Simulation summary

At the GGA-PBEsol level, YLaAl2Si2 (P-3m1) shows a lowest zone-center optical phonon frequency (negative if imaginary) of 114.9 1/cm, a phonon-limited in-plane resistivity ρ_ab at 300 K of 21.92 μΩ-cm, a phonon contribution to the c-axis resistivity at 300 K of 35.25 μΩ-cm, a λ of 0.172 and an electron mean free path (EMFP) at 300 K of 14.89 nm.
At the r²SCAN level, TiPdGe (P-62m) shows a lowest zone-center optical phonon frequency (negative if imaginary) of 80.51 1/cm.
At the PET-MAD-S 1.6 (machine-learned potential) level, monoclinic CuCdAlS3 (Cm) (remark: without LO-TO splitting) shows a maximum zone-center phonon frequency (no LO-TO splitting) of 456 1/cm.
At the GGA-PBEsol level, monoclinic Ge5C3 (Cm) (+2% biaxial strain in the (001) plane) shows a calculated energy gap of 0.0 eV.